Simulation summary

Task: estimate the r2SCAN+rVV10 result for Ta<sub>2</sub>Ag<sub>3</sub>Cs<sub>6</sub>SbTe<sub>12</sub> (Fddd, No. 70).
Answer: mass density 5.43 g/cm3, formation energy with respect to competing phases 7 meV atom⁻¹ and E<sub>coh</sub> per atom 3.38 eV per atom

Task: estimate the r2SCAN+U result for CoBiO<sub>4</sub> (I4<sub>1</sub>md, No. 109).
Answer: largest local moment 3.02 Bohr magnetons and μ<sub>0M</sub> 0.00 T

Q: What does r²SCAN give for WScB<sub>3</sub> (Cmcm, No. 63)?
A: The atomic volume is 10 Å³ per atom.

Q: What does r²SCAN give for the (100) PdK<sub>3</sub>H<sub>3</sub> surface (P4<sub>2</sub>/mnm, No. 136)?
A: The surface energy σ is 0.3 J/m2.

Task: estimate the r²SCAN result for MnAuS2 (P-6m2).
Answer: atomic volume 19 Å³ per atom

Q: What does r²SCAN give for W<sub>5</sub>Mg<sub>3</sub>Li<sub>2</sub>N<sub>10</sub> (R3m, No. 160)?
A: The formation energy is -0.9 eV per atom.

Task: estimate the r²SCAN result for the (100) Ag<sub>9</sub>Li<sub>3</sub>Te<sub>2</sub> surface (P2<sub>1</sub>/m, No. 11).
Answer: surface energy σ 0.6 J/m2

Q: What does HSE06+D3 give for Sn<sub>3</sub>S<sub>4</sub> (P2<sub>1</sub>/c, No. 14)?
A: The theoretical energy gap is 1.3 eV.

Task: estimate the HSE06 result for MoMgCa<sub>2</sub>O<sub>6</sub> (P-1, No. 2).
Answer: theoretical smallest direct gap 3.76 eV and bandgap calculated with spin–orbit coupling (SOC) 3.68 eV

Task: estimate the r²SCAN result for Ti<sub>4</sub>In<sub>2</sub>N<sub>3</sub> (R-3m, No. 166).
Answer: formation energy with respect to competing phases 31 meV atom⁻¹ and density of states at the Fermi level 0.37 per eV per atom

Task: estimate the r²SCAN result for SrMgSn2O6 (R-3).
Answer: mass density 5.70 g/cm3, formation energy with respect to competing phases 64 meV atom⁻¹ and E<sub>coh</sub> per atom 5.02 eV per atom

Q: What does r²SCAN give for OsIr<sub>5</sub>Ni<sub>10</sub>Te<sub>32</sub> (C2, No. 5)?
A: The atomic volume is 24 Å³ per atom.